Computed values

OH-covered a-InGaZnO$_4$ with 6.9 OH nm⁻², reaction O-H* + O-Sn(NMe2)3* → (O)2Sn(NMe2)2* + HNMe2 (later ligand exchange; following O-H* + Sn(NMe2)4 → O-Sn(NMe2)3* + HNMe2; the grafted Sn is bonded to two O of the surface), in-plane supercell area 1.16 nm²
functional: r²SCAN+rVV10
remark: this method missed its lab check on barriers; one patch of a glass that a learned potential made
barrier height: 0.85 eV